Simulation summary

HfIrCoAl (F-43m) was studied in r²SCAN, where its unit-cell parameter a equals 6.190 Å.
Pb substituting for In in Ni2Au2In (C2/c) (1 in 6) was studied in MACE-MPA-0 (machine-learned potential), where its substitutional energy equals 0.81 eV.
A neutral Pd vacancy defect (VPd) in IrPt$_{6}$Pd (P4/mmm, No. 123) (32-atom host supercell, chemical potentials taken from the elemental phases) was studied in PET-OMAD-S (machine-learned potential), where its ΔE$_{f}$ equals 1.16 eV.
Mn2Co3Al (Cmmm) was studied in MACE-MPA-0 (machine-learned potential), where its Voigt–Reuss–Hill shear modulus equals 102.4 GPa, its VRH-averaged elastic modulus E equals 256.1 GPa, its ν (Hill average) equals 0.250, its longitudinal sound speed in the polycrystalline material equals 6.464 km s⁻¹, its aggregate shear-wave velocity V$_{S}$ equals 3.731 km s⁻¹ and its Debye temperature (elastic) equals 541.7 K.
Within vdW-DF2, Zr$_{4}$AsN$_{2}$S (P$\bar{6}$m2, No. 187) is found to have an electronic DOS in a window of about ±0.2 eV centered on the Fermi energy of 0.396 states/eV per atom.
A neutral Ge-on-Si antisite defect (GeSi) (site 1 of 5) in Ge$_{2}$Si$_{9}$C (Cm, No. 8) (48-atom simulation cell) was studied in HSE06, where its calculated maximum bandgap in the neighbourhood of the Fermi energy equals 0.943 eV and its calculated HOMO-LUMO energy gap ΔE$_{HL}$ equals 0.943 eV.
Within PBEsol, the (11$\bar{2}$0) surface plane of ordered Sr$_{0.375}$Ca$_{0.625}$ (R$\bar{3}$m, No. 166) (slab thickness = 8.0 Å) is found to have a γ$_{surf}$ of 0.51 J m⁻².
Within LDA, a neutral K vacancy defect (VK) in KNaHgTe$_{2}$ (I$\bar{4}$m2, No. 119) (25-atom host supercell, chemical potentials taken from the elemental phases) (remark: doubtful: it includes the strain energy of another functional's geometry) is found to have a ΔE$_{f}$ of 2.88 eV.